Within r2SCAN with HSE06 band edges, F_O in rhombohedral lithium tantalum niobium oxide Li4TaNb3O12 (space group R3, #146) (Wyckoff site 9b, x = 0.01, y = 0.38, z = 0.47) (remark: further charges may be stable) is found to have a zero phonon line (hole capture at charge 0) of 4.27 eV, a relaxation energy (hole capture at charge 0) of 0.89 eV, a mean phonon energy (hole capture at charge 0) of 85 meV, a lower bound on the Huang Rhys factor (hole capture at charge 0) of 10.4, a classical barrier to nonradiative capture (hole capture at charge 0) of 3.22 eV and an emission peak if radiative (hole capture at charge 0) of 3.38 eV. Tm_Ta in alumotantite (aluminum orthotantalate) was studied in r2SCAN with HSE06 band edges (remark: further charges may be stable), where its zero phonon line (electron capture at charge -1) equals 3.52 eV, its relaxation energy (electron capture at charge -1) equals 1.18 eV, its mean phonon energy (electron capture at charge -1) equals 67 meV, its lower bound on the Huang Rhys factor (electron capture at charge -1) equals 17.7, its classical barrier to nonradiative capture (electron capture at charge -1) equals 1.15 eV and its emission peak if radiative (electron capture at charge -1) equals 2.34 eV.